Crystal & Symmetry & Method & Remark & CBM effective mass [m₀] \\
\hline
Y2Cl2I3Br & P1 & LDA & doubtful & 1.13 \\